DFT results

Y2C3N6 [C2/m, No. 12], biaxially strained by +1.2% in the (001) plane by AM05 => calculated band gap 2.49 eV
Lu6TaO12 [R-3, No. 148] by DFT-r2SCAN => mean atomic volume 12.7 Å³ per atom